Simulation summary

crystal; system; functional; remark; BE(Hf 4f7/2) relative to E_vac of the surface prior to adsorption (single-line experimental calibration) [eV]
pristine monoclinic HfO2(001); "surface Hf atom (bonded to 4 O, and to 2 Cl of the adsorbate; 0.8 Å below the adsorbate-free surface's top heavy atom) beside reacted TaCl5 (split into Cl4Ta (on Hf and O) and Cl (on Hf)), coverage = 0.95/nm2"; r2SCAN ΔSCF on r2SCAN+rVV10 geometries; "its lab check passed, but had no case like this; the surface is metastable, as it has a lower form; its calibration, in a metal, may not carry over; other products may be lower; less sure for a transition metal in a compound"; 22.36